Crystal; Symmetry; System; Method; net magnetic moment μ [μB per atom]
cobalt metal (Co); -; (0001)-oriented film, about 10 Å thick, with Cu for the outermost Co; DFT (PBEsol); 1.0
orthorhombic HfO4V(010) surface; Cmmm; 13.2 Å film; HSEsol; 0.2